Computed values

At the r2SCAN level, Zr5ZnSb9 (space group P4/n, #85) shows a heat of formation of -0.6 eV/atom.

According to r2SCAN, CoAsTe (space group Pmn21) has a heat of formation of -0.2 eV/atom.

According to r2SCAN, Ca2ZnGa (space group P4/mmm, #123) has a heat of formation of -0.4 eV/atom.

According to r2SCAN, La2CuZn4Al3 (space group P-4m2, #115) has a heat of formation of -0.4 eV/atom.

At the r²SCAN+U level, CuMoF6 (space group P-1) shows a heat of formation of -2.4 eV/atom.

At the r2SCAN level, La2IrAgIn (space group P21/m, #11) shows a heat of formation of -0.6 eV/atom.

According to r2SCAN, Mg3ZnGa4 (space group C2/m, #12) has a heat of formation of -0.1 eV/atom.

According to r2SCAN, MgTa2Ru5B2 (space group P4/mbm, #127) has a heat of formation of -0.5 eV/atom.

At the r2SCAN level, MnRhIr6 (space group P4/mmm, #123) shows a heat of formation of -0.1 eV/atom.

According to r2SCAN, NbV7Mo4 (space group P-1, #2) has a heat of formation of -0.1 eV/atom.

According to r²SCAN+U, CsV3F9 (space group P6/mmm, #191) has a heat of formation of -3.2 eV/atom.

According to r2SCAN, Ti5Ru4Ag (space group P4/mmm, #123) has a heat of formation of -0.6 eV/atom.

At the r2SCAN level, La2P4O13 (space group C2221, #20) shows a heat of formation of -2.9 eV/atom.

At the r²SCAN+rVV10 level, C22H12Cl2 (space group P21/c, #14) shows a heat of formation of 0.0 eV/atom.

According to r2SCAN, CoAu6Zn12 (space group R-3m, #166) has a heat of formation of -0.1 eV/atom.

According to r2SCAN, Mo2Rh5Pt5 (space group C2/m, #12) has a heat of formation of -0.2 eV/atom.

According to r2SCAN, Li2PuAsN (space group I4/mcm, #140) has a heat of formation of -1.1 eV/atom.

At the r²SCAN+rVV10 level, Sn3Se2S (space group P-3m1, #164) shows a heat of formation of -0.4 eV/atom.

According to r2SCAN, Hg4As2O7 (space group Pnma, #62) has a heat of formation of -0.9 eV/atom.

At the r²SCAN+rVV10 level, Lu(HSeO3)(SeO3)·2H2O (space group P212121, #19) shows a heat of formation of -1.5 eV/atom.

At the r²SCAN+rVV10 level, CuInSnSe4 (space group Imma) shows a heat of formation of -0.5 eV/atom.

According to r2SCAN, NASICON-type Li3In2(PO4)3 (space group R-3, #148) has a heat of formation of -2.4 eV/atom.

At the r2SCAN level, Ti2CoCu (space group P4/mmm, #123) shows a heat of formation of -0.2 eV/atom.

According to r2SCAN, La2YZnS5 (space group Cmc21, #36) has a heat of formation of -2.1 eV/atom.

According to r²SCAN+U+rVV10, NiC4O4·6H2O (space group P21/c, #14) has a heat of formation of -1.0 eV/atom.

According to r2SCAN, HfV6P4 (space group P-6m2) has a heat of formation of -0.9 eV/atom.

At the r2SCAN level, TiNiRh4Zn2 (space group P4/mmm) shows a heat of formation of -0.5 eV/atom.

At the r²SCAN+rVV10 level, Pu3I7Cl (space group P3m1) shows a heat of formation of -1.5 eV/atom.

According to r2SCAN, LuVO4 (space group P4/nbm, #125) has a heat of formation of -3.2 eV/atom.

At the r2SCAN level, SrFeIrAs2 (space group I-4m2, #119) shows a heat of formation of -0.6 eV/atom.

At the r²SCAN+U level, Ra2MnGe2O7 (space group P-421m, #113) shows a heat of formation of -2.5 eV/atom.

At the r²SCAN+rVV10 level, K2NaCaI5 (space group Cmc21, #36) shows a heat of formation of -1.7 eV/atom.